the learned potential PET-MAD, at its own relaxed structure and not DFT's predicts that InAl3O6 in P-3m1 has a MLIP-relaxed volume of 9.97 Å^3/atom, an E_f (MLIP energies, MLIP-relaxed geometries) of -2.841 eV per atom and an energy relative to competing phases from a machine-learning potential at its own optimized geometries of 101 meV per atom.